Simulation summary

Formula & Symmetry & Functional & Remark & Result \\
\hline
CoSbTe & P2/m, no. 10 & r2SCAN+rVV10 & - & ΔH$_f$ -0.16 eV/atom \\
211 MAX phase AlV$_2$C & - & DFT-r2SCAN & - & net transport spin polarization along the majority-spin direction 0.00 %; min. plasma freq. over all directions 2.18 eV; largest principal value of the plasma frequency tensor 4.74 eV; electron mean free path–resistivity product λρ_0 11.7 10⁻¹⁶ Ω m²; resistivity × electron MFP, best axis 8.8 10⁻¹⁶ Ω m²; resistivity scaling figure of merit ρ$_0$ × λ (worst axis) 33.0 10⁻¹⁶ Ω m² \\
Al$_2$NiTi$_3$O & Fd$\bar{3}$m, no. 227 & DFT-r2SCAN & - & net magnetization 0.00 μ_B/atom \\
MgSm6Ge2S14 & P3, #143 & DFT-HSE06 & 4f levels left out & theoretical band gap 2.90 eV \\
GaFeO$_3$ & R$\bar{3}$, no. 148 & r2SCAN+U & - & volume per atom 10.0 Å³/atom \\
AlHg$_2$AgSe$_4$ & I$\bar{4}$2m, no. 121 & a photodiode's simulation (drift-diffusion, with HSE06's gap and carriers and r2SCAN's spectrum) & - & photodiode 3 dB bandwidth 12.13 GHz; bandwidth-efficiency product 11.09 GHz; photodiode saturation current density 3236.1 A/cm²; photodiode quantum efficiency (QE) at 940 nm 91 % \\
MgLa$_3$N & Pm$\bar{3}$m, no. 221 & DFT-r2SCAN & - & bulk modulus 58 GPa \\
GeSiTe$_3$ & P$\bar{3}$1m, no. 162 & Boltzmann equation in r2SCAN+rVV10 & - & fraction of the phonon thermal conductivity carried by interband tunneling at 300 K (r2SCAN BTE) 5.28 %; r2SCAN Boltzmann-equation mean phonon linewidth relative to frequency at 300 K 2.05 % \\